Within r2SCAN on r2SCAN+rVV10 geometries, a substrate-free ultrathin HfO₂ film (polar orthorhombic Pmn21 parent phase, (011) orientation, 2 cation layers) (hkl for a 3.4 × 5.1 × 3.8 Å cell, adsorbate-free, P+ and P− faces assigned as cut) (remark: not checked against measurements; the film left that phase as it relaxed, and what it became depends on the search) is found to have a surface excess energy per unit area relative to the parent crystal, averaged over both sides of 1.097 J/m², an E − E(bulk monoclinic P21/c) of 868.9 meV per cation and an electron potential energy in vacuum outside the positive polar surface minus that outside the negative one of 0.00 eV.
Within LDA on r2SCAN+rVV10 geometries, a vacuum-separated Hf₀.₅Zr₀.₅O₂ (111) slab containing 5 cation planes and constructed from the non-centrosymmetric orthorhombic structure (space group Pca2_1) (polarization along c, alternating Hf and Zr planes, 2 O replaced by NH per 45 Å² cell on each surface) (remark: not checked against measurements; includes the effect of the field from its faces' net charge) is found to have a slab excess energy over the bulk crystal and isolated NH₃ and H₂O at 0 K, divided by the combined area of both faces of 2.215 J/m², an energy measured from bulk monoclinic (P21/c) and reservoirs of free NH₃ and H₂O at 0 K of 670.8 meV per cation and a reaction energy relative to the bare film per O replaced by NH, with NH₃ consumed and H₂O released (negative if favorable) of 0.885 eV.
a free-standing (001) film of 6 cation layers cut from polar orthorhombic (Pca21) ZrO2 (polar axis c, at +1.5% biaxial strain, bare, faces named by its polarization as cut) was studied in r2SCAN on r2SCAN+rVV10 geometries (remark: not checked against measurements; the film left that phase as it relaxed, and what it became depends on the search), where its surface excess energy per unit area, averaged over both sides and referenced to the equally strained crystal equals 1.530 J/m², its energy relative to the unstrained bulk monoclinic (P21/c) phase equals 501.4 meV per cation and its electron potential energy in vacuum outside the positive polar surface minus that outside the negative one equals -0.01 eV.